DFT results

[r²SCAN+U] FeTaO4 (C2/m, No. 12): volume = 12.8 Å^3/atom
[r²SCAN+rVV10] KAgMgTe2 (I-4m2, No. 119): modulus of rigidity (G) = 9 GPa, E-modulus = 25 GPa